gaseous Ru(EtCp)Me⁻, doublet, anion of: (ethylcyclopentadienyl)(methyl)ruthenium by ωB97M-V//ωB97X-D3(BJ) (remark: a ground state's spin is unsure) → Eel(quartet) − Eel(doublet) 0.14 eV
amorphous multicomponent oxide with In, Ga and Zn cations in a mole ratio of 1:3:2, In atom (bonded to 6 O; 3.88 Å from the defect) at an O vacancy holding one H (charge +1; as H on metal; the missing O was bonded to 1 Ga and 3 Zn; nearest metals Ga at 1.7 Å, Zn at 2.1 Å, Zn at 2.1 Å, Zn at 2.3 Å and Ga at 3.0 Å) by r2SCAN (remark: such values missed their lab check, which had only other elements; a learned potential made the glass) → ¹¹⁵In nuclear quadrupole coupling constant (C_Q) 283 MHz, quadrupolar asymmetry 0.86
the reaction CHNH* → CH* + NH* on Ru/Si-terminated CsCl-type RuSi(110) by r²SCAN+rVV10//rev-vdW-DF2 (remark: not checked against measurements) → reaction energy for separately adsorbed reactants and products -0.26 eV
reaction Mo(CO)6* + O* → Mo(CO)5* + CO2* on Mo(110) precovered with 9.1 O per nm², surface cell area 1.75 nm² by optB88-vdW//rev-vdW-DF2 (remark: the same calculation in rev-vdW-DF2 missed its lab check on clean surfaces' barriers; the barrier may be too high, as the path starts above the reactants' lowest state; the saddle has no imaginary mode on a rigid slab; the clean surface's cell may differ in width) → ETS(covered) − ETS(clean), both relative to the gas phase 2.59 eV
InGaZnO4 in a low-density amorphous state at 4.75 g/cm³, O atom (bonded to 3 In; 3.45 Å from the defect) at interstitial H (charge -1; as H on metal; nearest metals Ga at 1.6 Å, In at 2.2 Å, Zn at 3.5 Å, Zn at 3.8 Å and In at 4.0 Å) by HSE06 on r²SCAN geometries (remark: such values missed their lab check; a learned potential made the glass; usually not the lowest form at this charge) → C_Q(¹⁷O) 3.83 MHz
a-InGaO (In:Ga = 1:2), O atom (bonded to 2 In and 2 Ga; to 2 In and 1 Ga without the defect; 2.93 Å from the defect) at an O vacancy holding one H (charge -1; as H on metal; the missing O was bonded to 2 In and 2 Ga; nearest metals Ga at 1.9 Å, Ga at 2.4 Å, In at 2.5 Å, In at 2.6 Å and In at 2.7 Å) by r2SCAN (remark: not checked against measurements; a learned potential made the glass; metals trap two of the electrons, and in HSE06 such forms are almost never as stable as charge +1; without the cell's charged background, about 0.2 eV higher per unit of positive charge; with the core hole its sign may differ) → O 1s XPS binding energy shift (initial-state approximation) referenced to the mean of all O sites in the defect-free film 0.32 eV, initial-state ΔBE(O 1s) vs. the same atom without the defect 0.31 eV
substrate-free Hf0.5Zr0.5O2 film 6 cation layers thick, cut parallel to the (010) plane of the non-polar Pbcn crystal, indexed with a = 4.9 Å, b = 5.7 Å, c = 5.2 Å, alternating Hf/Zr layers, coverage of 1 H2O per 26 Å² surface cell on each side by r²SCAN on r²SCAN+rVV10 geometries (remark: not checked against measurements) → relative energy of the parent bulk polymorph, referenced to bulk monoclinic P21/c 107.4 meV per cation
Si dangling bond back-bonded to three O atoms near the interface of SiO2 on Si0.75Ge0.25(001) strained to Si, 3.6 Å into the amorphous SiO2 from interface 2, total charge 0, reaction: Si• + HCl → Si-Cl + H by LC-ωPBE + transition-state theory with a kT/h prefactor (remark: one path at one site in one model; the released atom ends up bonded, not free; an end point may not be fully relaxed; not checked against measurements) → log10(k_forward [s⁻¹]), ZPE included, at 125 °C 7.0, log10(k_forward [s⁻¹]), ZPE included, at 400 °C 9.6, base-10 logarithm of the reverse rate constant (s⁻¹) including zero-point energy at 125 °C -9.2, base-10 logarithm of the reverse rate constant (s⁻¹) including zero-point energy at 400 °C 0.1
reaction of NH3 with Ge(OH)3–OGe(OH)3 (model compound for GeO2) that cleaves the Ge–O linkage in aqueous solution, explicit solvation by 3 further H2O, 1 mol dm⁻³ etchant, associative mechanism as an alternative to the lowest route found by r²SCAN-D4/SMD//B3LYP-D4 (remark: this method missed its lab check) → maximum Gibbs energy rise from the reactants or any minimum to a later transition state at 25 °C 54.2 kJ mol⁻¹
clean (0001) facet of Ru, reaction Hf(MeCp)2Me(OMe) → C14H19HfO* + H* (by C-H scission; Hf(MeCp)2Me(OMe) = methoxo(methyl)bis(methylcyclopentadienyl)hafnium) at a full inhibitor layer of aniline (bound by aniline → C6H6N* + ½ H2; 1.9 per nm²), less one molecule per cell,, 1.57 nm² supercell, gas pressure 10 Pa by transition-state theory on r²SCAN+rVV10 (remark: not checked against measurements; an unconfirmed saddle; assumes that the H is carried off; other bonds change too; with estimated vibrations) → log10 of the net rate per site in s⁻¹ at 150 °C, ignoring competing reactions 4.1, log10 of the net rate per site in s⁻¹ at 250 °C, ignoring competing reactions 4.1, log10 of the net rate per site in s⁻¹ at 350 °C, ignoring competing reactions 4.0
gas-phase dissociation MoMeF3 → MoF3 + CH3 by PBE0-D3(BJ)//ωB97X-D3(BJ) (remark: not checked against measurements) → ΔE_diss(0 K) 2.26 eV
the gas-phase dissociative electron attachment e⁻ + SnMeCl3 → SnMeCl2⁻ + Cl by ωB97M-V//ωB97X-D3(BJ) (remark: not checked against measurements) → thermochemical reaction threshold ΔE(0 K) 0.66 eV
β-trisilicon tetranitride, Va_N-Ge_Si complex, on N bonded to 3 Si at 1.74 Å on average, magnetization 1 μB per cell at charge -2 and 0 μB per cell at charge -3, not the lowest-energy form at charge -3 by DD-r²SCAN → (2−/3−) triple acceptor level above the valence band 5.54 eV, (2−/3−) triple acceptor level below the conduction band 1.41 eV
fluorosilicate glass (SiOF) with 7% F (modelled as Si36F8O68), reaction Si-F + HBr → Si-Br + HF of one molecule with one Si-F bond, at one 1.59 Å bond picked for a low transition state, with the attacked Si bonded to 1 F and 3 O, and the leaving F to 1 Si, before the molecule comes by r²SCAN+rVV10 (remark: the glass is a bond-switching model) → net Bader charge of the silicon atom under attack 3.28 e, QTAIM charge of the leaving F atom -0.85 e
orthorhombic Pca2_1 Hf0.5Zr0.5O2:La (6.25% of cation sites) with compensating vacancies on 1.56% and additional uncompensated vacancies on 1.56% of the O sites, mechanically free, single Hf15Zr15La2O62 SQS, monodomain, long axis as 1, polarization as 3, sign of P taken from the fluorite reference by HSE06 (remark: not checked against measurements) → C11 328 GPa, C22 372 GPa, C33 370 GPa, C23 121 GPa, C13 97 GPa, C12 126 GPa
2H-aluminium nitride, Va_N-O_N complex, charge -2, atom: O with 3 Al at 1.80 to 1.90 Å, part of the defect by r²SCAN ΔSCF (remark: such values missed their lab check) → O 1s core-level shift with respect to O_N in the +1 charge state -2.84 eV, initial-state component of the O 1s XPS chemical shift, referenced to oxygen substituting for nitrogen in the +1 charge state -2.73 eV, O 1s XPS shift due to final-state effects (referenced to oxygen substituting for nitrogen in the +1 charge state) -0.11 eV
CH3CHNCH3 adsorbed on Al/Sc-terminated Al3Sc(111) by rev-vdW-DF2 → ΔE_ZPE,ads 0.03 eV, q_ads (Bader) -1.46 e, ΔWF on adsorption, 1.16 nm² per adsorbate -0.50 eV, highest-frequency harmonic mode of the adsorbate 2990 1/cm
elementary step CHCHCH* → C2H2* + CH* on CoAl(110) with mixed Al/Co termination by optB88-vdW//rev-vdW-DF2 (remark: the same calculation in rev-vdW-DF2 missed its lab check) → forward activation barrier from the adsorbed reactant 0.45 eV
gas-phase dissociation MoMeCl3⁺ → MoCl3 + CH3⁺ by ωB97M-V//ωB97X-D3(BJ) (remark: not checked against measurements) → E_diss at 0 K 3.42 eV
pseudomorphic Pd overlayer on Al(111) by r²SCAN+rVV10 (remark: this method missed its lab check on wetting) → adsorption energy per atom of the first monolayer, free-atom reference (positive = exothermic) 5.15 eV, energy change per atom on swapping the first monolayer with the substrate's outermost layer -0.61 eV
otherwise passivated Si(001)-(2×1):Cl surface, reaction AlCl3(g) → AlCl2* + Cl* (dissociative adsorption) at the two atoms of one dimer (bare Si and bare Si), 2.36 nm² supercell by transition-state theory on HSE06-D3(BJ)//r²SCAN+rVV10 (remark: r2SCAN+rVV10 missed its lab check on barriers) → log10 surface reaction rate constant (s⁻¹, from the adsorbed state, 400 °C) 11.8, log10 surface reaction rate constant (s⁻¹, from the adsorbed state, 600 °C) 12.0, log10 surface reaction rate constant (s⁻¹, from the adsorbed state, 800 °C) 12.1, log10 surface reaction rate constant (s⁻¹, from the adsorbed state, 1000 °C) 12.2
bare tetragonal W2N(001), of the β-Mo2N type by r²SCAN+rVV10 (remark: the slab's magnetism may be an artefact; the surface is metastable, as it has a lower form) → E_vac − EF 3.87 eV
InP(110) + 16.3 H/nm² (adsorbed on the bare surface), reaction 1/2 H2(g) → H(surface), 1.47 nm² surface cell by RPA@PBEsol//r²SCAN+rVV10 (remark: r2SCAN+rVV10 missed its lab check on metals; a rebuilt layer, which a real surface needn't reach) → avg. reaction energy, zero to current coverage 0.08 eV
Mg3Ba2Si4 (space group C2/m, #12), relaxed using the r2SCAN functional, b the shortest axis and c the longest by HSE06 + Boltzmann transport with a constant mean free path (remark: the same calculation in r2SCAN missed its lab check; a component's sign depends on the scattering that is assumed) → ordinary Hall effect (OHE) coefficient averaged over orientations at 295 K (weak field, negative for electrons) 9.87 ×10⁻¹⁰ m³/C